Computed values

| formula | symmetry | theory | average Ag-site bond length (12 nearest neighbors) [angstrom] |
|---|---|---|---|
| Pd4Ag3Sn2 intermetallic | C2/m, no. 12 | DFT (PBEsol) | 2.870 |